{"formula": "free-standing (011)-oriented film of polar orthorhombic HfO2 (Pmn21, 5 cation layers thick)", "case": "indexed on a 3.4 × 5.1 × 3.8 Å cell, 1×2 cell, with 1 × (O²⁻ added on the positive face and O²⁻ taken off on the negative face) per 87 Å² cell", "xc": "LDA on r²SCAN+rVV10 geometries", "remark": "not checked against measurements", "E(parent bulk) − E(monoclinic P21/c bulk) [meV per cation]": 101.0}
{"formula": "unsupported 5-cation-layer ZrO2 (111) slab cleaved from the centrosymmetric orthorhombic Pbcn phase", "case": "each surface loses 2 O per 48 Å² cell and gains 2 F per O lost, hkl referred to a 5.0 × 5.6 × 5.2 Å cell", "xc": "r²SCAN on r²SCAN+rVV10 geometries", "remark": "not checked against measurements", "E(parent bulk) − E(monoclinic P21/c bulk) [meV per cation]": 125.9}